We ran r²SCAN on an ordered alloy with Se on 1 of 16 Si sites in Si (Fd-3m, #227) (charge-neutral Si15Se cell with R3m symmetry, sheared on the (111) plane in the [11-2] direction, remaining stresses relaxed to zero) (remark: the cell distorts with no load, and only one orientation of that was followed; a metastable form, as the cell has a lower one with no load) and found that its length of the most stretched Si–Se bond at 11.4% shear strain is 2.413 Å and its length of the most stretched Si–Se bond at 11.8% shear strain is 2.418 Å.